{"formula": "AuAgCuIn", "sg": "P3m1", "xc": "DFT (PBEsol)", "ΔEf [eV atom⁻¹]": 0.07}
{"formula": "Cd4 Hg1 Se4 Te4 Zn3", "sg": "Cm", "xc": "DFT (PBEsol)", "ΔEf [eV atom⁻¹]": -0.40}
{"formula": "Sc8SeS5", "sg": "Immm", "xc": "DFT (PBEsol)", "ΔEf [eV atom⁻¹]": -1.67}
{"formula": "Ti4 Zr1", "sg": "I4/m", "xc": "DFT (PBEsol)", "ΔEf [eV atom⁻¹]": 0.06}
{"formula": "Ti8Co5Ir3", "sg": "I4/mmm", "xc": "HSE06 hybrid DFT", "remark": "doubtful: it includes the strain energy of another functional's geometry", "ΔEf [eV atom⁻¹]": -0.80}
{"formula": "Co4 Cu3 Ni3", "sg": "P3m1", "xc": "PET-OMat-S (machine-learned potential)", "ΔEf [eV atom⁻¹]": 0.05}
{"formula": "Sb2 Se2 Sn1 Te3", "sg": "P1", "xc": "r2SCAN+D3(BJ)", "ΔEf [eV atom⁻¹]": -0.13}
{"formula": "Cu2InSn", "sg": "Pmmn", "xc": "SevenNet-0 (machine-learned potential)", "ΔEf [eV atom⁻¹]": -0.01}